Q: What does LAK give for ordered Hf0.5Zr2.5SiO8 (I-4m2, no. 119) (remark: doubtful: it includes the strain energy of another functional's geometry)?
A: The Zr3SiO8–Hf3SiO8 mixing energy (P-43m endmembers as reference) is 0.491 meV/atom.